{"compound": "Na2CaSi4", "space_group": "No. 166", "method": "r²SCAN+rVV10", "layer exfoliation energy [meV/Å^2]": 21.3}